Within r²SCAN ΔSCF on r²SCAN+rVV10 geometries, a Y atom (bonded to 15 C) of gaseous tris(ethylcyclopentadienyl)yttrium (Y(EtCp)3) (free gas-phase molecule) (remark: its lab check passed, but lacked some of these elements; less sure for a transition metal in a compound) is found to have a core-level Y 3d5/2 binding-energy shift (relative to Y bonded to 15 C in gaseous YCp3) of -0.36 eV, an initial-state part of the Y 3d5/2 shift (relative to Y bonded to 15 C in gaseous YCp3) of -0.20 eV and a final-state (screening) part of the Y 3d5/2 shift (relative to Y bonded to 15 C in gaseous YCp3) of -0.16 eV.

A Y atom (in Cl3H2HfO2Y; bonded to 2 O, and to 4 O of the surface) of the adsorbed product of the step Y-O-H* + HfCl4 → Y-O-HfCl3* + HCl (earlier: YCp3 binds at O-H and loses Cp as CpH, then H2O replaces the grafted group's Cp with OH, releasing CpH (twice)) on α-cristobalite SiO2(101) with 4.9 Q³ silanols/nm² (at a coverage of 0.61/nm²) was studied in PBEsol ΔSCF on r²SCAN+rVV10 geometries (remark: not checked against measurements; one OH had gained or lost an atom beforehand, which the equation doesn't show; the product may have lower forms; less sure for a transition metal in a compound), where its core-level Y 3d5/2 binding-energy shift (relative to Y bonded to 15 C in gaseous YCp3) equals 0.76 eV.

A surface Y atom (bonded to 4 O and 3 F; 1.3 Å below the surface's top heavy atom; one of 8 alike) of fluorinated bixbyite Y2O3(111), with 9.3 F per nm² was studied in HSE06 ΔSCF on r²SCAN+rVV10 geometries (remark: its lab check passed, but had no case like this; one of several forms of this termination; less sure for a transition metal in a compound), where its Y 3d5/2 core-level shift with respect to the substrate line equals 1.22 eV.